r²SCAN+SOC gives orthorhombic MgHg2Te3 (space group Cmc2_1, No. 36) a hole mass (harmonic mean over directions) of 0.141 m_e.

r2SCAN meta-GGA gives monoclinic NaBi2NbO6 (space group P2_1/c, No. 14) (remark: doubtful) a hole mass (harmonic mean over directions) of 0.833 m_e.

r2SCAN meta-GGA predicts that monoclinic Ba3La3AsP2Se3 (space group Cm, No. 8) has a hole mass (harmonic mean over directions) of 0.613 m_e, a shear modulus (Hill average) of 31.62 GPa, a Young's modulus (Hill average) of 79.02 GPa, an energy of mixing from BaLaPSe and BaLaAsSe in the R3m structure of 0.604 meV/atom, a Poisson's ratio (Hill average) of 0.249 and a longitudinal speed of sound in a polycrystal of 4.299 km/s.

r²SCAN+rVV10 predicts that a 2D sheet of rhombohedral BaBi2O4 (space group R-3m, No. 166) (2-layer) has a hole mass (harmonic mean over directions) of 0.802 m_e.

revTPSS gives Li2Al2Se3S (space group C2) (remark: doubtful) a hole mass (harmonic mean over directions) of 0.639 m_e.

GGA-PBEsol gives monoclinic TlIn2N3O6 (space group C2, No. 5) a hole mass (harmonic mean over directions) of 0.907 m_e and a highest zone-centre vibration of the computed cell of 1289 cm⁻¹.

rev-vdW-DF2 predicts that a 2D sheet of α-SnSe (1L) has a hole mass (harmonic mean over directions) of 0.125 m_e.

AM05 gives orthorhombic Cs2SnBrI3 (space group Immm, No. 71) a hole mass (harmonic mean over directions) of 0.157 m_e.

r2SCAN meta-GGA gives Zn4Sn3GeN8 (space group P1) a hole mass (harmonic mean over directions) of 0.309 m_e and an energy of mixing from ZnGeN2 and ZnSnN2 in the Pna21 structure of 9.860 meV/atom.

r²SCAN+rVV10 gives tetragonal In2PbF4 (space group I4/mmm, No. 139) a hole mass (harmonic mean over directions) of 1.758 m_e.

TM gives monoclinic InSeO3F (space group P2_1/m, No. 11) a hole mass (harmonic mean over directions) of 1.560 m_e.

vdW-DF3-opt1 gives monoclinic Cu2HfS3 (space group P2_1/m, No. 11) a hole mass (harmonic mean over directions) of 0.511 m_e.

rVV10 predicts that monoclinic KSnFI2 (space group P2_1/m, No. 11) has a hole mass (harmonic mean over directions) of 0.907 m_e, a shear modulus (Hill average) of 8.23 GPa, a Young's modulus (Hill average) of 21.22 GPa and a Poisson's ratio (Hill average) of 0.289.

rVV10 predicts that a sheet of AlPS4 (space group C2/m) (3 layers) has a hole mass (harmonic mean over directions) of 1.039 m_e.

GGA-PBEsol gives hexagonal Lu2O2Se (space group P6_3/mmc, No. 194) a hole mass (harmonic mean over directions) of 0.633 m_e, a shear modulus (Hill average) of 68.38 GPa, a Young's modulus (Hill average) of 174.1 GPa, an elastic constant C11 of 209.6 GPa and an elastic constant C12 of 95.59 GPa.

DFT-LDA gives monoclinic In3GaSe2S2 (space group Cm, No. 8) (remark: doubtful: it relaxed to a cell whose proportions differ from the given one's by over 8%) a hole mass (harmonic mean over directions) of 0.267 m_e.